Calculated properties

We ran r2SCAN+rVV10 on CrSb<sub>2</sub>S<sub>6</sub> (C2/m, no. 12) and found that its electronic density of states N(E<sub>F</sub>) with SO coupling is 0.26 per eV per atom.